{"formula": "ZrTa2", "sg": "I4/mmm", "xc": "DFT (PBEsol)", "atomic volume [Å³ per atom]": 19.2}
{"formula": "ordered Zr0.5Ti0.5O2", "sg": "C2/m, No. 12", "case": "+2.4% uniaxial strain along [010], other dimensions held", "xc": "DFT (PBEsol)", "average nearest-neighbour interatomic distance [Å]": 1.920, "shortest center-to-vertex distance in the O coordination polyhedron [Å]": 1.759, "longest O bond length in the first coordination shell [Å]": 2.204}
{"formula": "Ga2Al4PAs5", "sg": "P3m1, No. 156", "case": "+3.6% shear strain between [0001] and [1-100]", "xc": "PBEsol+D3(BJ)", "ΔE vs. the undeformed cell [meV/atom]": 2.842, "shear stress τ [GPa]": 1.148}
{"formula": "Pb2Sc2Se5", "sg": "P-3m1", "xc": "DFT (LDA)", "remark": "doubtful: the gap is so narrow that the bands may be inverted", "electron band mass [m0]": 1.02}
{"formula": "Y2AlVO7", "sg": "Cm, No. 8", "xc": "DFT (PBEsol)", "average distance from the Al site to its 4 nearest neighbors [Å]": 1.783}
{"formula": "Ta2NbC3", "sg": "P-62m", "xc": "PET-OMat-S (machine-learned potential)", "atomic volume [Å³ per atom]": 12.3}
{"formula": "ZrWMo2Se2Te6", "sg": "Pm", "xc": "rev-vdW-DF2", "near-Fermi-level density of states (DOS, window half-width ≈ 0.4 eV) [states/eV per atom]": 0.440}
{"formula": "TaWMo2", "sg": "P2/m", "xc": "SCAN", "remark": "doubtful: it includes the strain energy of another functional's geometry", "formation energy per atom [eV atom⁻¹]": -0.08}
{"formula": "cryolite-type Na3InF6", "xc": "DFT (PBE)", "formation energy per atom [eV atom⁻¹]": -2.79}
{"formula": "CaNi2O4", "sg": "I41/a, No. 88", "xc": "DFT (r2SCAN)", "remark": "doubtful: it includes the strain energy of another functional's geometry", "formation energy per atom [eV atom⁻¹]": -1.66}
{"formula": "orthorhombic MgGeN2", "xc": "PBE+D3", "formation energy per atom [eV atom⁻¹]": -0.62}
{"formula": "Sn3S5Se", "sg": "P3m1, No. 156", "case": "-1.5% uniaxial strain along [0001]", "xc": "HSE06@PBE", "calculated band gap E_g [eV]": 1.49}